First-principles data

formula	symmetry	theory	result
Cs2CeY2S6	C2/m	r2SCAN+rVV10	electron density of states mass 35 m_e; effective density of conduction states at 300 K 5.1e+21 per cm³; distance to the next conduction band 0.16 eV; hole mass 2.1 m_e; hole density of states mass 6.7 m_e; effective density of valence states at 300 K 4.4e+20 per cm³
tetragonal GdSbO2Br2	P4mm, tetragonal	r2SCAN+rVV10	electron density of states mass 0.31 m_e; effective density of conduction states at 300 K 4.3e+18 per cm³; distance to the next conduction band of its spin 1.00 eV; hole mass 1.3 m_e; hole density of states mass 4.9 m_e; effective density of valence states at 300 K 2.8e+20 per cm³
triclinic CaZrGeO5	P-1, triclinic	r2SCAN meta-GGA	electron density of states mass 0.57 m_e; effective density of conduction states at 300 K 1.1e+19 per cm³; distance to the next conduction band 0.67 eV; hole mass 1.8 m_e; hole density of states mass 11 m_e; effective density of valence states at 300 K 9.5e+20 per cm³
CrTiF6	I4/mmm	r2SCAN+U	electron density of states mass 32 m_e; effective density of conduction states at 300 K 4.6e+21 per cm³; distance to the next conduction band of its spin 0.00 eV; hole mass 1.9 m_e; hole density of states mass 4.1 m_e; effective density of valence states at 300 K 2.1e+20 per cm³
orthorhombic AgF2 (silver fluoride)	Cmce, orthorhombic	r2SCAN meta-GGA	electron density of states mass 9.1 m_e; effective density of conduction states at 300 K 6.9e+20 per cm³; distance to the next conduction band of its spin 4.25 eV; hole mass 3.4 m_e; hole density of states mass 6.1 m_e; effective density of valence states at 300 K 3.8e+20 per cm³
tetragonal BeZnSi2As4	I-4, tetragonal	r2SCAN meta-GGA	electron density of states mass 1.0 m_e; effective density of conduction states at 300 K 2.6e+19 per cm³; distance to the next conduction band 0.00 eV; hole mass 0.39 m_e; hole density of states mass 1.3 m_e; effective density of valence states at 300 K 3.7e+19 per cm³
rhombohedral LaBN2	R-3c, rhombohedral	r2SCAN meta-GGA	electron density of states mass 1.5 m_e; effective density of conduction states at 300 K 4.8e+19 per cm³; distance to the next conduction band 0.00 eV; hole mass 1.3 m_e; hole density of states mass 2.8 m_e; effective density of valence states at 300 K 1.2e+20 per cm³
tetragonal DyAgTe2 (dysprosium silver telluride)	P-421m, tetragonal	r2SCAN+rVV10	electron density of states mass 0.71 m_e; effective density of conduction states at 300 K 1.5e+19 per cm³; distance to the next conduction band 0.04 eV; hole mass 0.44 m_e; hole density of states mass 0.43 m_e; effective density of valence states at 300 K 7.1e+18 per cm³
Ca3FeAlZr2SiO12	I-42d	r2SCAN+U	electron density of states mass 19 m_e; effective density of conduction states at 300 K 2.1e+21 per cm³; distance to the next conduction band of its spin 0.00 eV; hole mass 8.7 m_e; hole density of states mass 7.5 m_e; effective density of valence states at 300 K 5.2e+20 per cm³
monoclinic Ag2Cd3Cl8 (silver cadmium chloride)	C2/m, monoclinic	r2SCAN+rVV10	electron density of states mass 0.34 m_e; effective density of conduction states at 300 K 5.1e+18 per cm³; distance to the next conduction band 1.44 eV; hole mass 6.0 m_e; hole density of states mass 14 m_e; effective density of valence states at 300 K 1.3e+21 per cm³
cubic Th2Np2N7 (thorium neptunium nitride)	Fd-3m, cubic	r2SCAN meta-GGA	electron density of states mass 6.4 m_e; effective density of conduction states at 300 K 4.1e+20 per cm³; distance to the next conduction band of its spin 0.03 eV; distance to the conduction bottom of the other spin 0.03 eV; hole mass 3.2 m_e; hole density of states mass 2.5 m_e
orthorhombic ZnScInTe3 (zinc scandium indium telluride)	Cmcm, orthorhombic	r2SCAN+rVV10	electron density of states mass 1.6 m_e; effective density of conduction states at 300 K 5e+19 per cm³; distance to the next conduction band 0.11 eV; hole mass 0.48 m_e; hole density of states mass 1.1 m_e; effective density of valence states at 300 K 2.8e+19 per cm³
monoclinic MnAlTeO6	C2/c, monoclinic	r2SCAN+U	electron density of states mass 1.7 m_e; effective density of conduction states at 300 K 5.5e+19 per cm³; distance to the next conduction band of its spin 0.47 eV; distance to the conduction bottom of the other spin 1.97 eV; hole mass 2.3 m_e; hole density of states mass 1.9 m_e
AcGaIrO6	P312	r2SCAN meta-GGA	electron density of states mass 1.5 m_e; effective density of conduction states at 300 K 4.8e+19 per cm³; distance to the next conduction band of its spin 0.34 eV; hole mass 4.8 m_e; hole density of states mass 4.6 m_e; effective density of valence states at 300 K 2.4e+20 per cm³
trigonal CaSn(PO4)2	P-3, trigonal	r2SCAN meta-GGA	electron density of states mass 0.61 m_e; effective density of conduction states at 300 K 1.2e+19 per cm³; distance to the next conduction band 2.45 eV; hole mass 3.8 m_e; hole density of states mass 11 m_e; effective density of valence states at 300 K 8.7e+20 per cm³
RbK(OH)2	I4/m	r2SCAN meta-GGA	electron density of states mass 0.43 m_e; effective density of conduction states at 300 K 7.1e+18 per cm³; distance to the next conduction band 1.89 eV; hole mass 13 m_e; hole density of states mass 13 m_e; effective density of valence states at 300 K 1.2e+21 per cm³